formula, system, method, remark, result
amorphous indium-gallium oxide (1:1 In:Ga), "O atom (bonded to 1 In and 2 Ga; 3.11 Å from the defect) at two interstitial H from a split H2 (charge 0; as one H on metal and a hydroxyl; the metals nearest to either H are In at 1.8 Å, Ga at 2.3 Å, In at 2.7 Å, In at 2.7 Å and In at 2.8 Å)", r²SCAN, such values missed their lab check; a learned potential made the glass, ¹⁷O quadrupole coupling constant (C_Q) 5.34 MHz; electric-field-gradient (EFG) asymmetry η 0.69
amorphous In-Zn oxide (In:Zn = 1:5), "O atom (bonded to 2 In and 2 Zn; 3.00 Å from the defect) at an O vacancy holding one H (charge -1; as H on metal; the missing O was bonded to 2 In and 1 Zn; nearest metals In at 1.7 Å, Zn at 1.8 Å, In at 2.6 Å, Zn at 2.8 Å and In at 3.0 Å)", r²SCAN, "such values missed their lab check; a learned potential made the glass; it may ionize in a larger cell; metals trap two of the electrons, and in HSE06 such forms are almost never as stable as charge +1", ¹⁷O quadrupole coupling constant (C_Q) 2.22 MHz; electric-field-gradient (EFG) asymmetry η 0.73
amorphous 2:1:3 indium-gallium-zinc oxide, "O atom (bonded to 1 In, 1 Ga and 1 Zn at 1.83 to 2.17 Å), quenched, defect-free, sample ID 7", LAK on r2SCAN geometries, such values missed their lab check; a learned potential made the glass, ¹⁷O quadrupole coupling constant (C_Q) 3.09 MHz
amorphous In-Ga-Zn oxide (In:Ga:Zn = 2:3:1), "O atom (bonded to 1 In and 2 Ga; 2.99 Å from the defect) at an O vacancy (charge 0; the missing O was bonded to 1 In and 2 Ga; nearest metals Ga at 1.5 Å, In at 1.9 Å, Ga at 2.4 Å, Ga at 3.3 Å and Ga at 3.7 Å)", r²SCAN, such values missed their lab check; a learned potential made the glass, ¹⁷O quadrupole coupling constant (C_Q) 2.83 MHz; electric-field-gradient (EFG) asymmetry η 0.64